DFT results

MACE-MPA-0 (machine-learned potential) run on CaAgZnSi2 in I-4m2 finished: VRH shear modulus G = 36.31 GPa, Hill Young's modulus EH = 93.10 GPa, C11 = 124.6 GPa, C12 = 25.24 GPa, C13 = 52.63 GPa, C33 = 138.0 GPa
r2SCAN meta-GGA run on Hg3S2Se in R3m, No. 160, on the lattice of Cd3S2Se finished: VRH shear modulus G = 12.66 GPa, Hill Young's modulus EH = 35.56 GPa, C11 = 80.40 GPa, C12 = 56.62 GPa, C13 = 48.37 GPa, C33 = 91.15 GPa
PET-MAD-S 1.6 (machine-learned potential) run on La2SbTe in Cmme, No. 67 finished: VRH shear modulus G = 23.34 GPa, Hill Young's modulus EH = 60.97 GPa, Poisson's ratio νH in the Hill approximation = 0.306, longitudinal wave velocity of the polycrystalline aggregate = 3.636 km s⁻¹, transverse acoustic velocity vT in polycrystalline form = 1.921 km s⁻¹, Debye temperature (elastic) = 196.2 K
PET-OMat-S (machine-learned potential) run on Sc3CoMn2 in P4/mmm finished: VRH shear modulus G = 38.73 GPa, Hill Young's modulus EH = 94.80 GPa, C11 = 109.3 GPa, C12 = 30.50 GPa, C13 = 43.78 GPa, C33 = 68.04 GPa
PET-OMat-S (machine-learned potential) run on EuNiCu2 in R3m, No. 160 finished: VRH shear modulus G = 29.75 GPa, Hill Young's modulus EH = 77.24 GPa, C11 = 145.8 GPa, C12 = 57.23 GPa, C13 = 24.08 GPa, C33 = 94.97 GPa
SevenNet-l3i5 (machine-learned potential) run on BaO4 in C2/c, No. 15 (remark: doubtful: it relaxed to a cell whose proportions differ from the given one's by over 8%) finished: VRH shear modulus G = 12.09 GPa, Hill Young's modulus EH = 32.29 GPa, Poisson's ratio νH in the Hill approximation = 0.335, longitudinal wave velocity of the polycrystalline aggregate = 3.357 km s⁻¹, transverse acoustic velocity vT in polycrystalline form = 1.671 km s⁻¹, Debye temperature (elastic) = 224.2 K
PET-OMat-S (machine-learned potential) run on Ba2FeH6 in Fm-3m, No. 225 finished: VRH shear modulus G = 21.61 GPa, Hill Young's modulus EH = 55.20 GPa, C11 = 78.44 GPa, C12 = 22.64 GPa, C44 = 18.21 GPa, Poisson's ratio νH in the Hill approximation = 0.277
PET-OMAD-S (machine-learned potential) run on Ruddlesden-Popper Ba2ZrO4 in I4/mmm finished: VRH shear modulus G = 56.15 GPa, Hill Young's modulus EH = 144.1 GPa, C11 = 217.7 GPa, C12 = 53.06 GPa, C13 = 66.46 GPa, C33 = 187.5 GPa
MACE-MPA-0 (machine-learned potential) run on CaSn2Te3 in Immm, No. 71 finished: VRH shear modulus G = 20.64 GPa, Hill Young's modulus EH = 52.18 GPa, Poisson's ratio νH in the Hill approximation = 0.264, longitudinal wave velocity of the polycrystalline aggregate = 3.421 km s⁻¹, transverse acoustic velocity vT in polycrystalline form = 1.937 km s⁻¹, Debye temperature (elastic) = 199.5 K
PET-OMAD-S (machine-learned potential) run on In7AsSb6 in I-4m2 finished: VRH shear modulus G = 20.63 GPa, Hill Young's modulus EH = 53.61 GPa, C11 = 75.68 GPa, C12 = 20.17 GPa, C13 = 36.53 GPa, C33 = 63.52 GPa
PET-OMAD-S (machine-learned potential) run on Nb8Pb in I4/mmm, No. 139 finished: VRH shear modulus G = 32.23 GPa, Hill Young's modulus EH = 89.90 GPa, C11 = 168.8 GPa, C12 = 136.1 GPa, C13 = 115.2 GPa, C33 = 213.7 GPa
SevenNet-0 (machine-learned potential) run on CaCe3Se4 in Cmmm, No. 65 finished: VRH shear modulus G = 28.25 GPa, Hill Young's modulus EH = 73.44 GPa, Poisson's ratio νH in the Hill approximation = 0.300, longitudinal wave velocity of the polycrystalline aggregate = 4.042 km s⁻¹, transverse acoustic velocity vT in polycrystalline form = 2.160 km s⁻¹, Debye temperature (elastic) = 240.6 K